formula, space group, system, functional, remark, formation energy [eV]
Cu5Lu, F-43m, "neutral missing Lu atom (v_Lu), 24-atom cell, Cu-rich", r²SCAN+SOC, doubtful: it includes the strain energy of another functional's geometry, 2.41
defect chalcopyrite CdGa2Se4, I-4, "neutral Cd vacancy, under +3% of biaxial strain in the (001) plane, 35-atom cell, from the pure elements", DFT (LDA), doubtful: it includes the strain energy of another functional's geometry, 3.13
PbMgSeTe, R3m, "neutral Te vacancy, 28-atom cell, from the pure elements", DFT-PBEsol, -, 1.77
hexagonal LuSi2, -, "neutral missing Si atom (v_Si), 36-atom cell, Si-rich", PBE+D3, doubtful: it includes the strain energy of another functional's geometry, -0.54
B4SbP3, P-43m, "neutral P vacancy, 32-atom cell, from the pure elements", DFT-PBE, -, 5.26
bcc Ta, -, "neutral Ta interstitial (Ta_i), 32-atom cell, from the pure elements", DFT-PBEsol, -, 7.07
BiSbSe2Te, -, "neutral missing Se atom (v_Se) (next to 2 Bi and 1 Sb) in a sheet, 20-atom cell, from the pure elements", PET-OMAD-S (machine-learned potential), -, 1.31
D022 VAl3, I4/mmm, "neutral N interstitial, 36-atom cell, V-rich", DFT-PBE, -, 0.41
Ga2Al4PAs5, P3m1, "neutral Ga-on-As antisite (site 4 of 5), 36-atom cell, from the pure elements", DFT-PBEsol, doubtful, 2.91
Ga3AlO6, R3, "neutral O vacancy (site 1 of 2), 40-atom cell, from the pure elements", r²SCAN+D4, -, 5.46
SnGeSiN4, Pm, "neutral Si antisite on the Sn site (Si_Sn) (site 1 of 2), 28-atom cell, from the pure elements", vdW-DF-cx, doubtful: it includes the strain energy of another functional's geometry, -4.05
zinc-blende GaAs, F-43m, "neutral Cu interstitial, 32-atom cell, Ga-rich", PET-OMat-S (machine-learned potential), -, 1.51
TaRuSb, F-43m, "neutral Sb vacancy, 24-atom cell, from the pure elements", DFT-PBEsol, -, 5.56
sillimanite (Al2SiO5), -, "neutral Si antisite on the Al site (Si_Al) (6-fold site), 32-atom cell, from the pure elements", DFT-PBEsol, -, 4.68
SnO, -, "neutral missing O atom (v_O) in a sheet, 36-atom cell, O-rich", DFT-r2SCAN, doubtful: it includes the strain energy of another functional's geometry, 4.58
Ti3Co3GeSi2, P31m, "neutral Ti-on-Si antisite, 27-atom cell, from the pure elements", DFT-PBEsol, doubtful: it includes the strain energy of another functional's geometry, 2.56
wurtzite SnC, P63mc, "neutral O interstitial defect (O_i), 36-atom cell, Sn-rich", DFT-PBEsol, -, 0.07
ordered In0.25Ga0.75Te0.25Se0.75, P3m1, "neutral Te antisite on the In site (Te_In), under -0.75% of biaxial strain in the (0001) plane (on the ordered crystal's own axes), 32-atom cell, from the pure elements", r²SCAN+D4, doubtful: it includes the strain energy of another functional's geometry, 2.64
MgKP, Cmme, "neutral Cu interstitial defect (Cu_i), under -4.5% of biaxial strain in the (110) plane (on the ordered crystal's own axes), 24-atom cell, from the pure elements", MACE-MPA-0 (machine-learned potential), -, 1.83
InAlO3, R3c, "neutral In-on-Al antisite, 40-atom cell, from the pure elements", SevenNet-l3i5 (machine-learned potential), -, 4.29
RuZrSr2O6, I4/m, "neutral missing Sr atom (v_Sr), 30-atom cell, from the pure elements", DFT-PBEsol, doubtful: the cell isn't fully relaxed, 5.88
ordered Al0.5Ga0.5As0.5Sb0.5, Pm, "neutral Al antisite on the As site (Al_As) (site 2 of 2), 32-atom cell, from the pure elements", DFT (LDA), -, 2.22
Ge2Si3C5, R3m, "neutral C vacancy (site 2 of 5), 40-atom cell, from the pure elements", DFT-PBEsol, -, 2.68
WTaS4, Cm, "neutral missing S atom (v_S) (site 1 of 4), 36-atom cell, from the pure elements", PET-OMAD-S (machine-learned potential), doubtful: it includes the strain energy of another functional's geometry, 3.49